Simulation summary

| compound | space group | system | method | bulk modulus K [GPa] |
|---|---|---|---|---|
| NdTcB2O8 | C2 | - | r²SCAN+rVV10 | 35 |
| SrCo<sub>2</sub>BeSi | I4mm | - | r²SCAN | 73 |
| Ti<sub>2</sub>MoIr<sub>3</sub>Ga<sub>3</sub> | R-3c | - | GGA-PBE | 198 |
| LaEuSi<sub>4</sub> | I-4m2 | - | r²SCAN | 73 |
| ScPtSi | Pnma | - | r²SCAN | 161 |
| BePdF<sub>6</sub> | P-1 | - | r²SCAN+rVV10 | 38 |
| HfReC<sub>2</sub> | P6<sub>3</sub>/mmc | - | GGA-PBE | 304 |
| HgAuI<sub>3</sub> | I-42d | no spin | r²SCAN+rVV10 | 12 |